Task: estimate the RPBE result for a 5-atom Zn cluster on bare TiN(100) (lowest form found, unreacted with the surface) (remark: the same calculation in r2SCAN+rVV10 missed its lab check; a larger cell may hold a lower, longer shape).
Answer: E_form per atom (vs. bulk metal) 0.58 eV, average binding energy per atom of the supported cluster, free-atom reference (positive = bound) 0.16 eV and energy to split into supported clusters of 3 and 2 atoms 0.33 eV

Task: estimate the r2SCAN+rVV10 result for a 6-atom Co nanocluster on the CH₃-capped Si(111) surface, one CH₃ per top Si atom (lowest-energy isomer identified, without surface reaction) (remark: this method missed its lab check; may include a change of the surface itself; an atom lies within the surface; the lowest form lies wholly beneath the top layer; a larger cell may hold a lower, longer shape; the reference is hcp Co, though this method puts fcc lower).
Answer: E_form per atom (vs. bulk metal) 0.73 eV

Task: estimate the DFT (PBEsol) result for a 3-atom Re cluster on bare GaN(10-10) (lowest form found, unreacted with the surface) (remark: the same calculation in r2SCAN+rVV10 missed its lab check).
Answer: E_form per atom (vs. bulk metal) 3.37 eV and average binding energy per atom of the supported cluster, free-atom reference (positive = bound) 5.41 eV

Task: estimate the rev-vdW-DF2 result for a 6-atom Ni cluster on bare wurtzite ZnO(10-10) (lowest form found, unreacted with the surface) (remark: the same calculation in r2SCAN+rVV10 missed its lab check).
Answer: E_form per atom (vs. bulk metal) 1.38 eV and energy to split into supported clusters of 4 and 2 atoms 1.55 eV

Task: estimate the RPBE result for Pd2 cluster on Pt(111) (lowest-energy isomer identified, without surface reaction) (remark: the same calculation in r2SCAN+rVV10 missed its lab check; this method wrongly makes the bulk metal magnetic).
Answer: E_form per atom (vs. bulk metal) 0.38 eV

Q: What does rev-vdW-DF2 give for Ir5 cluster adsorbed on the clean (001) surface of monoclinic WO₃ (lowest-energy isomer identified, without surface reaction) (remark: the same calculation in r2SCAN+rVV10 missed its lab check)?
A: The E_form per atom (vs. bulk metal) is 2.33 eV, the average binding energy per atom of the supported cluster, free-atom reference (positive = bound) is 5.38 eV and the energy to split into supported clusters of 3 and 2 atoms is 3.86 eV.

Task: estimate the DFT (PBEsol) result for Mo3 cluster adsorbed on the clean (1̄11) surface of monoclinic ZrO₂ (lowest-energy isomer identified, without surface reaction) (remark: the same calculation in r2SCAN+rVV10 missed its lab check; a much lower form may have been missed; the flat form isn't level).
Answer: E_form per atom (vs. bulk metal) 2.88 eV and average binding energy per atom of the supported cluster, free-atom reference (positive = bound) 4.24 eV

Task: estimate the rev-vdW-DF2 result for cobalt cluster (n = 6) on a monolayer MoTe₂ support (lowest-energy isomer identified, without surface reaction) (remark: the same calculation in r2SCAN+rVV10 missed its lab check; an atom lies within the surface; a larger cell may hold a lower, longer shape; rests on an intact structure that is metastable against reacting with the surface).
Answer: E_form per atom (vs. bulk metal) 1.86 eV and average binding energy per atom of the supported cluster, free-atom reference (positive = bound) 3.31 eV